CaRh3B2(21-30) surface (P6/mmm); DFT (r2SCAN); surface energy per unit area 2.11 J/m2
Ag3SbSe2S2(001) surface (C2); r²SCAN+rVV10; surface energy per unit area 0.39 J/m2
BaO3 (Aea2), (031) surface; DFT (r2SCAN) (remark: may be polar); surface energy per unit area 0.69 J/m2
Ba3Sb2O8 (R-3m), (01-18) surface; DFT (r2SCAN); surface energy per unit area 0.67 J/m2
CaPb3Se4(201) surface (Cmmm); r²SCAN+rVV10; surface energy per unit area 0.40 J/m2
Cu2CdSiTeS3(001) surface (Cm); DFT (r2SCAN); surface energy per unit area 0.31 J/m2
Rh7In(111) surface (Fm-3m); DFT (r2SCAN); surface energy per unit area 1.88 J/m2
YPaO4(112) surface (I4_1/amd); DFT (r2SCAN); surface energy per unit area 0.95 J/m2
orthorhombic Ca2Ge(102) surface; DFT (r2SCAN); surface energy per unit area 0.82 J/m2
BaGa4Se7(10-1) surface (Pc); DFT (r2SCAN); surface energy per unit area 0.35 J/m2
BaNb2O3(PO4)2 (R-3m), (0001) surface; DFT (r2SCAN); surface energy per unit area 0.57 J/m2
Fe5Co(131) surface (Cmmm); DFT (r2SCAN); surface energy per unit area 2.60 J/m2
Ca2SF2 (P-3m1), (01-11) surface; DFT (r2SCAN); surface energy per unit area 0.47 J/m2
HfVW(100) surface (Imma); DFT (r2SCAN); surface energy per unit area 2.87 J/m2
V4Zn(103) surface (I4/mmm); DFT (r2SCAN); surface energy per unit area 2.25 J/m2
MnV2O4 (Fd-3m), (311) surface; DFT (r2SCAN); surface energy per unit area 1.44 J/m2
ordered Ge0.3125Si0.6875(101) surface (P1); DFT (r2SCAN) (remark: may be polar); surface energy per unit area 1.49 J/m2
double perovskite Ca3TeO6(100) surface; r²SCAN+rVV10 (remark: perhaps lowered by a distortion); surface energy per unit area 1.50 J/m2
LaIr2Ga3(010) surface (Cmcm); DFT (r2SCAN); surface energy per unit area 1.14 J/m2
Sc2FeRu2Rh3B2(011) surface (Pbam); DFT (r2SCAN); surface energy per unit area 2.59 J/m2
Ba(ClO3)2 (Fdd2), (010) surface; DFT (r2SCAN); surface energy per unit area 0.24 J/m2
ScTe(10-10) surface (P6_3/mmc); DFT (r2SCAN); surface energy per unit area 0.56 J/m2
CePd2GaSi(100) surface (P4/nmm); DFT (r2SCAN); surface energy per unit area 1.31 J/m2
Cu2SiTe3(001) surface (Cc); r²SCAN+rVV10 (remark: may be polar); surface energy per unit area 0.52 J/m2
Ti4Cr2Ge5(100) surface (Ibam); DFT (r2SCAN); surface energy per unit area 1.70 J/m2
Eu3Pd3ZnAs4 (Pmmm), (112) surface; DFT (r2SCAN); surface energy per unit area 0.70 J/m2
In2Te2Se(021) surface (Cc); r²SCAN+rVV10; surface energy per unit area 0.49 J/m2
V3Cr2Ga(01-12) surface (P-3m1), nonmagnetic calculation; DFT (PBEsol); surface energy per unit area 2.83 J/m2
Al4As3P (P-43m), (100) surface; DFT (r2SCAN); surface energy per unit area 1.31 J/m2
ZrAl4C4(0001) surface (P-3m1); DFT (r2SCAN); surface energy per unit area 1.20 J/m2
C14 ZrFe2(10-10) surface; DFT (r2SCAN); surface energy per unit area 2.29 J/m2
Th2Tc2C3(001) surface (C2/m); DFT (r2SCAN); surface energy per unit area 1.60 J/m2